Calculated properties

Within HSE06 on r²SCAN geometries, an O atom (bonded to 2 In and 2 Zn; 2.92 Å from the defect) at interstitial H (charge -1; as a hydroxyl; nearest metals Zn at 2.4 Å, Zn at 2.4 Å, Zn at 2.5 Å, Ga at 2.8 Å and In at 3.0 Å) in amorphous mixed oxide of indium, gallium and zinc in the atomic proportions 1:1:2 (remark: such values missed their lab check; a learned potential made the glass; it may ionize in a larger cell; metals trap two of the electrons, and in HSE06 such forms are almost never as stable as charge +1) is found to have a quadrupole coupling C_Q of ¹⁷O of 2.98 MHz. Within LAK on r²SCAN geometries, an O atom (bonded to 1 In, 1 Ga and 1 Zn; to 1 In, 1 Ga and 2 Zn without the defect; 3.92 Å from the defect) at an O vacancy holding two H (charge +2; as one H on metal and a hydroxyl; the missing O was bonded to 3 In; nearest metals In at 1.9 Å, In at 2.1 Å, In at 2.3 Å, In at 3.1 Å and Ga at 3.3 Å) in amorphous mixed oxide of indium, gallium and zinc in the atomic proportions 2:1:1 (remark: such values missed their lab check; a learned potential made the glass) is found to have a quadrupole coupling C_Q of ¹⁷O of 4.53 MHz. Within LAK on r²SCAN geometries, an O atom (bonded to 1 In and 2 Zn at 1.86 to 2.05 Å) in low-density amorphous InGaZnO4 (5.24 g/cm³) (quenched, defect-free, sample ID 8) (remark: such values missed their lab check; a learned potential made the glass) is found to have a quadrupole coupling C_Q of ¹⁷O of 4.71 MHz. Within HSE06 on r²SCAN geometries, an O atom (bonded to 2 Ga and 1 Zn; 3.06 Å from the defect) at an O vacancy (charge +2; the missing O was bonded to 2 In and 1 Ga; nearest metals In at 2.4 Å, Ga at 2.6 Å, Ga at 2.8 Å, In at 3.0 Å and Ga at 3.2 Å) in amorphous In-Ga-Zn oxide (In:Ga:Zn = 1:2:1) (remark: such values missed their lab check; a learned potential made the glass) is found to have a quadrupole coupling C_Q of ¹⁷O of 5.39 MHz. Within HSE06 on r²SCAN geometries, an O atom (bonded to 3 In and 1 Zn; 3.30 Å from the defect) at an O vacancy holding two H (charge +2; as one H on metal and a hydroxyl; the missing O was bonded to 2 In and 2 Zn; nearest metals Zn at 1.9 Å, In at 2.0 Å, In at 2.3 Å, Zn at 3.0 Å and Zn at 3.5 Å) in amorphous indium zinc oxide with an atomic In:Zn ratio of 1:2 (remark: such values missed their lab check; a learned potential made the glass) is found to have a quadrupole coupling C_Q of ¹⁷O of 2.59 MHz. Within r2SCAN meta-GGA, an O atom (bonded to 1 In and 3 Zn; 3.49 Å from the defect) at an O vacancy holding one H (charge +1; as H on metal; the missing O was bonded to 3 In and 1 Zn; nearest metals In at 2.0 Å, In at 2.4 Å, In at 2.5 Å, Zn at 2.9 Å and In at 3.4 Å) in amorphous mixed oxide of indium, gallium and zinc in the atomic proportions 5:1:3 (remark: such values missed their lab check; a learned potential made the glass; the structure isn't a minimum in HSE06) is found to have a quadrupole coupling C_Q of ¹⁷O of 3.13 MHz and a field-gradient asymmetry η of 0.38. An O atom (bonded to 1 In and 2 Ga at 1.82 to 2.16 Å) in amorphous indium gallium oxide with an atomic In:Ga ratio of 1:5 (quenched, defect-free, sample ID 2) was studied in HSE06 on r²SCAN geometries (remark: such values missed their lab check; a learned potential made the glass), where its quadrupole coupling C_Q of ¹⁷O equals 6.26 MHz. Within r2SCAN meta-GGA, an O atom (bonded to 1 In and 2 Ga; 3.60 Å from the defect) at an O vacancy (charge 0; the missing O was bonded to 2 In and 1 Ga; nearest metals Ga at 1.5 Å, In at 1.7 Å, In at 2.7 Å, Ga at 3.1 Å and Ga at 3.2 Å) in amorphous In-Ga oxide (In:Ga = 1:1) (remark: such values missed their lab check; a learned potential made the glass) is found to have a quadrupole coupling C_Q of ¹⁷O of 4.73 MHz and a field-gradient asymmetry η of 0.12. An O atom (bonded to 2 In and 1 Ga; 3.56 Å from the defect) at interstitial H (charge -1; as H on metal; nearest metals In at 1.7 Å, In at 3.1 Å, In at 3.2 Å, Ga at 3.4 Å and Ga at 3.5 Å) in amorphous mixed oxide of indium, gallium and zinc in the atomic proportions 2:2:1 was studied in HSE06 on r²SCAN geometries (remark: such values missed their lab check; a learned potential made the glass; usually not the lowest form at this charge; includes a lasting rearrangement of the glass), where its quadrupole coupling C_Q of ¹⁷O equals 5.39 MHz. An O atom (bonded to 3 In; 3.55 Å from the defect) at an O vacancy (charge 0; the missing O was bonded to 3 In; nearest metals In at 1.9 Å, In at 2.5 Å, In at 2.5 Å, In at 3.1 Å and In at 3.3 Å) in amorphous indium zinc oxide with an atomic In:Zn ratio of 5:1 was studied in r2SCAN meta-GGA (remark: such values missed their lab check; a learned potential made the glass; it may ionize in a larger cell), where its quadrupole coupling C_Q of ¹⁷O equals 3.73 MHz and its field-gradient asymmetry η equals 0.84. An O atom (bonded to 2 In and 1 Zn; to 2 In and 2 Zn without the defect; 3.44 Å from the defect) at interstitial H (charge -1; as a hydroxyl; nearest metals Zn at 2.2 Å, Zn at 2.4 Å, Zn at 2.4 Å, In at 2.6 Å and Zn at 2.7 Å) in amorphous In-Zn oxide (In:Zn = 1:3) was studied in HSE06 on r²SCAN geometries (remark: such values missed their lab check; a learned potential made the glass; it may ionize in a larger cell; metals trap two of the electrons, and in HSE06 such forms are almost never as stable as charge +1; includes a lasting rearrangement of the glass; the sign means little, as η is near 1), where its quadrupole coupling C_Q of ¹⁷O equals -1.09 MHz. An O atom (bonded to 1 In, 1 Ga and 1 Zn; 3.65 Å from the defect) at an O vacancy (charge 0; the missing O was bonded to 2 In and 2 Zn; nearest metals In at 1.7 Å, In at 2.2 Å, Zn at 2.2 Å, Zn at 2.6 Å and In at 3.4 Å) in amorphous mixed oxide of indium, gallium and zinc in the atomic proportions 4:2:3 was studied in HSE06 on r²SCAN geometries (remark: such values missed their lab check; a learned potential made the glass), where its quadrupole coupling C_Q of ¹⁷O equals 4.19 MHz. An O atom (bonded to 2 In and 1 Zn; 2.70 Å from the defect) at interstitial H (charge -1; as H on metal; nearest metals Zn at 1.7 Å, In at 1.8 Å, In at 2.7 Å, Zn at 3.3 Å and In at 3.4 Å) in amorphous mixed oxide of indium, gallium and zinc in the atomic proportions 1:3:6 was studied in LAK on r²SCAN geometries (remark: such values missed their lab check; a learned potential made the glass; usually not the lowest form at this charge), where its quadrupole coupling C_Q of ¹⁷O equals 3.45 MHz. Within r2SCAN meta-GGA, an O atom (bonded to 2 Ga and 1 Zn at 1.86 to 2.04 Å) in amorphous mixed oxide of indium, gallium and zinc in the atomic proportions 1:3:2 (quenched, defect-free, sample ID 1) (remark: such values missed their lab check; a learned potential made the glass) is found to have a quadrupole coupling C_Q of ¹⁷O of -3.45 MHz and a field-gradient asymmetry η of 0.84. Within LAK on r²SCAN geometries, an O atom (bonded to 2 In, 1 Ga and 1 Zn; 3.35 Å from the defect) at interstitial H (charge +1; as a hydroxyl; nearest metals Zn at 2.3 Å, Zn at 2.5 Å, Zn at 2.5 Å, In at 2.6 Å and In at 2.7 Å) in amorphous In-Ga-Zn oxide (In:Ga:Zn = 3:1:2) (remark: such values missed their lab check; a learned potential made the glass) is found to have a quadrupole coupling C_Q of ¹⁷O of 2.19 MHz. An O atom (bonded to 3 In and 1 Ga; 3.41 Å from the defect) at an O vacancy (charge 0; the missing O was bonded to 4 In; nearest metals In at 2.0 Å, In at 2.0 Å, In at 2.5 Å, In at 3.0 Å and Zn at 3.4 Å) in amorphous mixed oxide of indium, gallium and zinc in the atomic proportions 10:1:1 was studied in LAK on r²SCAN geometries (remark: such values missed their lab check; a learned potential made the glass; it may ionize in a larger cell), where its quadrupole coupling C_Q of ¹⁷O equals 1.81 MHz. Within r2SCAN meta-GGA, an O atom (bonded to 3 Ga at 1.83 to 2.05 Å) in amorphous Ga2O3 (defect-free, quenched sample 1) (remark: such values missed their lab check; a learned potential made the glass) is found to have a quadrupole coupling C_Q of ¹⁷O of -5.18 MHz and a field-gradient asymmetry η of 0.88. Within HSE06 on r²SCAN geometries, an O atom (bonded to 4 In at 2.07 to 2.60 Å) in amorphous In-Ga oxide (In:Ga = 3:1) (defect-free, quenched sample 2) (remark: such values missed their lab check; a learned potential made the glass; the sign means little, as η is near 1) is found to have a quadrupole coupling C_Q of ¹⁷O of 3.03 MHz. An O atom (bonded to 3 In and 1 Zn; 2.64 Å from the defect) at an O vacancy holding one H (charge -1; as H on metal; the missing O was bonded to 2 In and 1 Zn; nearest metals In at 1.9 Å, Zn at 2.1 Å, In at 2.2 Å, In at 3.2 Å and Zn at 3.6 Å) in amorphous In-Zn oxide (In:Zn = 1:1) was studied in HSE06 on r²SCAN geometries (remark: such values missed their lab check; a learned potential made the glass; the structure isn't a minimum in HSE06; it may ionize in a larger cell; metals trap two of the electrons, and in HSE06 such forms are almost never as stable as charge +1), where its quadrupole coupling C_Q of ¹⁷O equals 2.30 MHz. Within HSE06 on r²SCAN geometries, an O atom (bonded to 2 In and 2 Ga; 3.32 Å from the defect) at an O vacancy (charge 0; the missing O was bonded to 2 In and 1 Ga; nearest metals Ga at 1.6 Å, In at 1.9 Å, In at 2.4 Å, Ga at 3.0 Å and Ga at 3.4 Å) in amorphous indium gallium oxide with an atomic In:Ga ratio of 1:2 (remark: such values missed their lab check; a learned potential made the glass) is found to have a quadrupole coupling C_Q of ¹⁷O of 2.48 MHz. Within LAK on r²SCAN geometries, an O atom (bonded to 3 In; 2.60 Å from the defect) at an O vacancy holding two H (charge 0; as two H on metals; the missing O was bonded to 4 In; nearest metals In at 2.0 Å, In at 2.1 Å, In at 2.9 Å, In at 3.2 Å and In at 3.6 Å) in am-In2O3 (remark: such values missed their lab check; a learned potential made the glass; the structure isn't a minimum in HSE06) is found to have a quadrupole coupling C_Q of ¹⁷O of 4.91 MHz. Within r2SCAN meta-GGA, an O atom (bonded to 2 In and 2 Ga; 2.77 Å from the defect) at interstitial H (charge -1; as H on metal; nearest metals Ga at 1.6 Å, Ga at 2.2 Å, Ga at 3.2 Å, Ga at 3.3 Å and In at 3.4 Å) in amorphous mixed oxide of indium, gallium and zinc in the atomic proportions 1:4:1 (remark: such values missed their lab check; a learned potential made the glass; usually not the lowest form at this charge; includes a lasting rearrangement of the glass) is found to have a quadrupole coupling C_Q of ¹⁷O of -1.78 MHz and a field-gradient asymmetry η of 0.82. Within r²SCAN with semicore states, an O atom (bonded to 2 In and 1 Ga at 1.85 to 2.12 Å) in amorphous mixed oxide of indium, gallium and zinc in the atomic proportions 4:1:1 (quenched, defect-free, sample ID 1) (remark: such values missed their lab check; a learned potential made the glass) is found to have a quadrupole coupling C_Q of ¹⁷O of 3.84 MHz. Within HSE06 on r²SCAN geometries, an O atom (bonded to 1 In, 1 Ga and 1 Zn at 1.85 to 2.12 Å) in amorphous In-Ga-Zn oxide (In:Ga:Zn = 2:1:3) (defect-free, quenched sample 1) (remark: such values missed their lab check; a learned potential made the glass) is found to have a quadrupole coupling C_Q of ¹⁷O of 4.50 MHz.